Simulation summary

Calculations on monoclinic C9La7Ru4 (C2/m) with r2SCAN yield a maximum ρλ over the transport axes of 59.0 ×10⁻¹⁶ Ω m².
Calculations on paramontroseite O2V with HSE06 yield an electron effective mass of 1.00 mₑ.
With r2SCAN, we obtain for rhombohedral O12S3SnZn (R3c) an in-plane (ab) hole effective mass of 6.2 mₑ and a c-axis hole effective mass of 13 mₑ.
Calculations on monoclinic Ni3Si2Y2 (C2/m) with r2SCAN yield a C44 of 76.4 GPa, a C55 of 46.7 GPa, a C66 of 49.2 GPa, a C15 of -5.9 GPa, a C25 of -17.0 GPa and a C35 of 19.6 GPa.
Calculations on orthorhombic Sc2Se4Sr (Cmcm) with r²SCAN+rVV10 yield a cell volume per atom of 24 Å³/atom.
Calculations on tetragonal Ba3F2Lu2O5 (I4/mmm) with r2SCAN yield a per-atom electron population of the occupied Ba(5p) states of 5.9, a mean energy of the filled barium 5p states measured from the valence band edge of -11.57 eV, a per-atom electron population of the occupied Lu(5d) states of 1.3, a mean energy of the filled lutetium 5d states measured from the valence band edge of -2.44 eV, a per-atom electron population of the occupied Lu(4f) states of 14 and a mean energy of the filled lutetium 4f states measured from the valence band edge of -1.43 eV.
Calculations on orthorhombic CrW5 (Cmmm) with r2SCAN yield a volume-normalised absorption cross-section of a small spherical particle in water over 400–700 nm of 10 μm²/μm³ and a volume-normalised absorption cross-section of a small spherical particle in water over 700–1350 nm of 4.5 μm²/μm³.
Calculations on rhombohedral CrMn3S8 (R-3m) with r²SCAN+rVV10 yield an average net Bader charge per Mn atom of 1.31 e, an average net Bader charge per Cr atom of 1.37 e and an average net Bader charge per S atom of -0.66 e.
With HSE06, we obtain for monoclinic Np2Rb3Se6Tl (C2/m) a calculated E_gap of 1.2 eV.
Calculations on monoclinic CuIr2Y2 (C2/c) with r2SCAN yield an electronic DOS at the Fermi energy of 0.46 per eV per atom.
Calculations on BaEu2F8 (C2/m) with r2SCAN yield a principal EFG component V_zz at the Ba site of 4.63 ×10²¹ V/m², an EFG asymmetry parameter η at the Ba site of 0.05, a Ba quadrupolar coupling constant C_Q (absolute value) of 26.4 MHz and a position of the highest-frequency peak in the barium NQR spectrum of 13.2 MHz.
With r²SCAN shifted to the HSE06 gap with spin–orbit coupling, we obtain for monoclinic Bi2HfMgO6 (P2_1/c) an absorption threshold for vertical transitions at α = 1 μm⁻¹ of 3.54 eV, a calculated absorption onset energy minus bandgap of 0.08 eV, an absorption threshold for vertical transitions at α = 10 μm⁻¹ of 3.78 eV, a direct-transition absorption coefficient α(589 nm) of 0.00 per μm and a η_max of an ideal 0.5 μm thick solar cell (direct transitions only) of 1.1 %.
With r2SCAN, we obtain for tetragonal Ru5Sc2Si2V (P4/mbm) a Sc 3d partial density of states at the Fermi level per eV per Sc atom of 0.25, a V 3d partial density of states at the Fermi level per eV per V atom of 0.27, a Ru 4d partial density of states at the Fermi level per eV per Ru atom of 0.56 and a Si 3p partial density of states at the Fermi level per eV per Si atom of 0.16.
Calculations on monoclinic AsCr2Na2Se6 (C2/m) with HSE06 yield a calculated minimum direct band gap of 0.94 eV.
Calculations on cubic Al4TiY (F-43m) with r2SCAN yield a per-atom electron population of the occupied Y(4d) states of 2.4, an Y 4d-band center vs. E_F (occupied states) of -2.09 eV, a per-atom electron population of the occupied Ti(3d) states of 2.9, a Ti 3d-band center vs. E_F (occupied states) of -1.11 eV, a per-atom electron population of the occupied Al(3p) states of 2.3 and an Al 3p-band center vs. E_F (occupied states) of -3.48 eV.
With r2SCAN, we obtain for KPrO2 (R-3m) (remark: 4f levels left out) a ∂E_g/∂p of -6.0 meV/GPa, a calculated change in band gap per unit volumetric strain of 0.43 eV, a calculated change in the smallest direct energy gap per unit volumetric strain of 1.19 eV and a bulk modulus (K) of 71.9 GPa.